With LAK, we obtain for Li8Se3O (Pm-3m) (remark: doubtful: it includes the strain energy of another functional's geometry) an E_mix (ref. Li2O and Li2Se, both Fm-3m) of 128.8 meV per atom.